Computed values

- Mo(C6H6)2 on the 2×1 Si(100) surface, each dimer half OH- and half H-terminated, with the OH ends all on one side of the row, molecularly adsorbed at 0.85 per nm²: rev-vdW-DF2//r²SCAN+rVV10 (remark: not checked against measurements; the gap nearly closes, so it's sensitive to the cell and method) binding energy to the surface (negative if bound) -0.65 eV
- InMe3 adsorbed on amorphous SiO2 with 2.1 OSiMe3 and 2.1 OH per nm², molecularly adsorbed at 0.69 per nm²: rev-vdW-DF2//r²SCAN+rVV10 (remark: not checked against measurements; distant slab atoms move, so it may depend on the cell's size; one small patch, and a learned potential made the glass; the surface is metastable, as it has a lower form) binding energy to the surface (negative if bound) -0.67 eV